{"compound": "LaZn9Al2", "space_group": "I41/amd", "method": "r2SCAN", "Zn–Zn nearest-neighbor distance [Å]": 2.58, "closest Zn–Al contact distance [Å]": 2.61, "closest La–Zn contact distance [Å]": 3.30}
{"compound": "Rb4Mn3F10", "space_group": "I4/mmm", "method": "r²SCAN+U", "closest Mn–F contact distance [Å]": 2.10, "closest Rb–F contact distance [Å]": 2.78}
{"compound": "β-rhenium tetrachloride", "space_group": "P2/c", "method": "r²SCAN+rVV10", "closest Re–Cl contact distance [Å]": 2.27}
{"compound": "C17H16ClNO", "space_group": "P21", "method": "r²SCAN+rVV10", "closest H–N contact distance [Å]": 1.02, "closest C–H contact distance [Å]": 1.08, "closest C–O contact distance [Å]": 1.24, "C–C nearest-neighbor distance [Å]": 1.34, "closest C–Cl contact distance [Å]": 1.74}
{"compound": "HfNiCu4", "space_group": "F-43m", "method": "r2SCAN", "Cu–Cu nearest-neighbor distance [Å]": 2.37, "closest Ni–Cu contact distance [Å]": 2.79, "closest Hf–Cu contact distance [Å]": 2.80}
{"compound": "V2CrCo", "space_group": "P4/mmm", "method": "r2SCAN", "closest V–Cr contact distance [Å]": 2.50, "closest V–Co contact distance [Å]": 2.51}
{"compound": "D019 yttrium trialuminide", "method": "r2SCAN", "Al–Al nearest-neighbor distance [Å]": 2.73, "closest Y–Al contact distance [Å]": 3.08}
{"compound": "TlMgAsI6", "space_group": "P312", "method": "r²SCAN+rVV10", "closest As–I contact distance [Å]": 2.87, "closest Mg–I contact distance [Å]": 2.91, "closest Tl–I contact distance [Å]": 3.40}
{"compound": "Y2Ir4Ga3Al", "space_group": "P-4m2", "method": "r2SCAN", "closest Ir–Ga contact distance [Å]": 2.44, "closest Ir–Al contact distance [Å]": 2.49, "closest Y–Ga contact distance [Å]": 3.15}
{"compound": "CuHg2GaTe4", "space_group": "I-42m", "method": "r²SCAN+rVV10", "closest Cu–Te contact distance [Å]": 2.58, "closest Ga–Te contact distance [Å]": 2.65, "closest Hg–Te contact distance [Å]": 2.81}
{"compound": "Cs2Na2USe4", "space_group": "C2/m", "method": "r²SCAN+rVV10", "closest Na–Se contact distance [Å]": 2.75, "closest U–Se contact distance [Å]": 2.85, "closest Cs–Se contact distance [Å]": 3.59}
{"compound": "Tl3Ca2UTe6", "space_group": "C2/m", "method": "r²SCAN+rVV10", "closest U–Te contact distance [Å]": 3.00, "closest Ca–Te contact distance [Å]": 3.16, "closest Tl–Te contact distance [Å]": 3.38}
{"compound": "HfZrTiNiPd3As4", "space_group": "Pm", "method": "r2SCAN", "closest Ni–As contact distance [Å]": 2.40, "closest Pd–As contact distance [Å]": 2.47, "closest Ti–As contact distance [Å]": 2.49, "closest Zr–As contact distance [Å]": 2.72, "closest Hf–As contact distance [Å]": 2.74}
{"compound": "Mg4Pd2GaAl", "space_group": "P-6m2", "method": "r2SCAN", "closest Pd–Al contact distance [Å]": 2.53, "closest Pd–Ga contact distance [Å]": 2.53, "closest Mg–Pd contact distance [Å]": 2.88}
{"compound": "K2PbHgI6", "space_group": "P1", "method": "r²SCAN+rVV10", "closest Hg–I contact distance [Å]": 2.83, "closest Pb–I contact distance [Å]": 3.00, "closest K–I contact distance [Å]": 3.43}
{"compound": "Sr2TaMoO6", "space_group": "Fm-3m", "method": "r²SCAN+U", "closest Ta–O contact distance [Å]": 1.97, "closest Mo–O contact distance [Å]": 2.08, "closest Sr–O contact distance [Å]": 2.86}